Calculated properties

## Cd2B2O5 in P-1, interstitial Cd, in the growth that favours it most
r²SCAN with HSE06 band edges results
remark: further charges may be stable
formation energy with the Fermi level at midgap: 1.07 eV

## NiCu$_{6}$GeS$_{8}$ in F$\bar{4}$3m, #216
DFT-r2SCAN results
Weiss temperature θ$_{W}$: 2.2 K

## MnS$_{2}$O$_{8}$ in P$\bar{1}$, #2
DFT-HSE06 results
theoretical band gap E$_{g}$: 2.6 eV

## Pt$_{2}$RhTi$_{5}$ in P$\bar{4}$m2, #115
DFT-r2SCAN results
zz component of the Pt electric-field-gradient tensor in its principal axis system: 6.74 ×10²¹ V/m²
η of the EFG at Pt: 0.16

## Au$_{3}$La$_{2}$Si in Fmmm, #69
DFT-r2SCAN results
zz component of the Si electric-field-gradient tensor in its principal axis system: -0.59 ×10²¹ V/m²
η of the EFG at Si: 0.59

## Fe3Ge2 in P-6m2
DFT-r2SCAN results
stiffness matrix element C$_{44}$: 32.0 GPa

## HgCu$_{2}$GeTe$_{2}$Se$_{2}$ in C2, #5
r²SCAN+rVV10 results
zz component of the Hg electric-field-gradient tensor in its principal axis system: 7.14 ×10²¹ V/m²
η of the EFG at Hg: 0.34

## IrRh$_{4}$Ni in C2/c, #15
r²SCAN+SOC results
magnetocrystalline anisotropy constant: 0.84 MJ/m³
MAE: 0.14 meV per magnetic atom
anisotropy field B$_{a}$: 5.8 T
hardness parameter κ: 2.83
upper bound on (BH)_max: 26 kJ/m³

## Cd3Se2S in Cc
r²SCAN+rVV10 results
one-dimensional r.m.s. amplitude of vibration of cadmium atoms at 298 K: 0.145 angstrom
one-dimensional r.m.s. amplitude of vibration of selenium atoms at 298 K: 0.128 angstrom
one-dimensional r.m.s. amplitude of vibration of sulfur atoms at 298 K: 0.124 angstrom

## CuZnO$_{3}$H$_{3}$Cl in P2$_{1}$/m, #11, at 300 kelvin
r²SCAN+rVV10 results
median group velocity of heat-carrying phonons along the direction of highest thermal conductivity: 2.3 km s⁻¹
median relaxation time τ of the heat carriers in the direction of maximum thermal conductivity: 7.0 ps

## Fe2SeS in P4mm
r²SCAN+rVV10 shifted to the HSE06 gap results
zero-frequency electronic refractive index: 2.87
ion-clamped dielectric constant: 8.34
refractive index n (λ = 589 nm): 3.44
Δn(λ → ∞): 0.848
refractive-index anisotropy at 589 nm: 1.709
photon energy at which the direct absorption coefficient reaches 1 μm⁻¹: 2.08 eV

## RbAuPaSe3 in Cmcm
r²SCAN+rVV10 results
size of the Au NMR quadrupolar coupling C$_{Q}$: 135 MHz
Au NQR frequency ν$_{NQR}$ (highest line): 67.7 MHz

## Ba$_{2}$SiS$_{4}$ in Pnma, #62
r²SCAN+rVV10 and r²SCAN results
m*$_{pol}$ (electron): 1.9 m_0

## La3BiO3 in C2/m
DFT-r2SCAN results
m*$_{pol}$ (electron): 1.5 m_0

## orthorhombic AgNO$_{3}$, holes
r²SCAN+SOC results
largest ratio of power factor to scattering time at 600 K: 8.0 ×10¹⁰ W/(m K² s)
largest ratio of power factor to scattering time at 900 K: 9.4 ×10¹⁰ W/(m K² s)

## MgCuP$_{4}$O$_{12}$ in C2/c, #15, at 300 kelvin
DFT-r2SCAN results
lattice contribution to the thermal conductivity: 2.4 W/m-K
lattice thermal conductivity κ$_{pure}$ of isotopically pure material: 2.4 W/m-K
phonon thermal diffusivity: 1.1 mm²/s
heat-capacity-weighted anharmonic phonon linewidth as a percentage of frequency: 2.2